Within r2SCAN+U+rVV10, hexagonal Rb₃W₂Cl₉ [P6₃/mmc] is found to have a vibrational free energy (50 K) of 25 meV/atom, a vibrational free energy (100 K) of 19 meV/atom, a vibrational free energy (200 K) of -7 meV/atom, a vibrational free energy (298 K) of -43 meV/atom, a vibrational free energy (600 K) of -199 meV/atom and a vibrational free energy (1000 K) of -465 meV/atom.

Within r2SCAN+U, A-type cerium(III) oxide is found to have a vibrational free energy (50 K) of 47 meV/atom, a vibrational free energy (100 K) of 44 meV/atom, a vibrational free energy (200 K) of 30 meV/atom, a vibrational free energy (298 K) of 7 meV/atom, a vibrational free energy (600 K) of -103 meV/atom and a vibrational free energy (1000 K) of -306 meV/atom.

hexagonal Na₃Ba₂B₆O₁₂F [P6₃/m] was studied in r2SCAN, where its vibrational free energy (50 K) equals 97 meV/atom, its vibrational free energy (100 K) equals 95 meV/atom, its vibrational free energy (200 K) equals 85 meV/atom, its vibrational free energy (298 K) equals 69 meV/atom, its vibrational free energy (600 K) equals -11 meV/atom and its vibrational free energy (1000 K) equals -168 meV/atom.

monoclinic KYSiS₄ [P2₁] was studied in r2SCAN, where its vibrational free energy (50 K) equals 42 meV/atom, its vibrational free energy (100 K) equals 38 meV/atom, its vibrational free energy (200 K) equals 22 meV/atom, its vibrational free energy (298 K) equals -5 meV/atom, its vibrational free energy (600 K) equals -126 meV/atom and its vibrational free energy (1000 K) equals -345 meV/atom.

Ti3TaN4 [Pm-3m] was studied in r2SCAN, where its vibrational free energy (50 K) equals 67 meV/atom, its vibrational free energy (100 K) equals 66 meV/atom, its vibrational free energy (200 K) equals 58 meV/atom, its vibrational free energy (298 K) equals 42 meV/atom, its vibrational free energy (600 K) equals -41 meV/atom and its vibrational free energy (1000 K) equals -208 meV/atom.

HfTe5 [Cmcm] was studied in r2SCAN+rVV10, where its vibrational free energy (50 K) equals 18 meV/atom, its vibrational free energy (100 K) equals 10 meV/atom, its vibrational free energy (200 K) equals -20 meV/atom, its vibrational free energy (298 K) equals -62 meV/atom, its vibrational free energy (600 K) equals -235 meV/atom and its vibrational free energy (1000 K) equals -524 meV/atom.

Within r2SCAN+U, monoclinic La₂ScVO₆ [P2₁/c] is found to have a vibrational free energy (50 K) of 59 meV/atom, a vibrational free energy (100 K) of 57 meV/atom, a vibrational free energy (200 K) of 47 meV/atom, a vibrational free energy (298 K) of 30 meV/atom, a vibrational free energy (600 K) of -63 meV/atom and a vibrational free energy (1000 K) of -242 meV/atom.

rhombohedral Zn₃InAlO₆ [R3m] was studied in r2SCAN, where its vibrational free energy (50 K) equals 67 meV/atom, its vibrational free energy (100 K) equals 65 meV/atom, its vibrational free energy (200 K) equals 56 meV/atom, its vibrational free energy (298 K) equals 41 meV/atom, its vibrational free energy (600 K) equals -44 meV/atom and its vibrational free energy (1000 K) equals -211 meV/atom.